First-principles data

- 4H-SiC, Ti_C center, 4H, Ti_C(h) in an off-center, vacancy–interstitial-complex-like geometry, charge +1, 1 unpaired electron: HSE (remark: from a small supercell, whose images affect the defect strongly) distance from Ti to Si (the nearest Si among the neighbors of Ti and of its starting site) 2.18 Å, stretching force constant between Ti and Si (the nearest Si among the neighbors of Ti and of its starting site) 17.4 eV/Å², distance from Ti to C (the 2 nearest C among the neighbors of Ti and of its starting site) 2.19 Å, stretching force constant between Ti and C (the 2 nearest C among the neighbors of Ti and of its starting site) 7.5 eV/Å², distance from Ti to Si (the 2nd to 3rd nearest Si among the neighbors of Ti and of its starting site) 2.29 Å, stretching force constant between Ti and Si (the 2nd to 3rd nearest Si among the neighbors of Ti and of its starting site) 13.1 eV/Å²